First-principles data

MS-PBEl gives orthorhombic HfNiGe (Pnma, No. 62) (remark: doubtful: the average over energy may be far from the value at the Fermi level itself, and can even change the other way) an average DOS within approximately ±0.4 eV of the Fermi level of 0.382 states/eV per atom.
vdW-DF-cx gives tetragonal RbLi₂CrO₄ (I-42m) (spins ferromagnetic) an average DOS within approximately ±0.4 eV of the Fermi level of 0.301 states/eV per atom, a spin polarisation in the vicinity of the Fermi level of 95.85 % and a max. atomic spin moment m<sub>s</sub> of 0.858 μ_B.
DFT-PBEsol gives ScMn2Al5 (I4/mmm) an average DOS within approximately ±0.4 eV of the Fermi level of 0.444 states/eV per atom and a max. atomic spin moment m<sub>s</sub> of 2.201 μ_B.
TM gives orthorhombic PdPtB (Pmn2<sub>1</sub>, No. 31) an average DOS within approximately ±0.4 eV of the Fermi level of 0.269 states/eV per atom.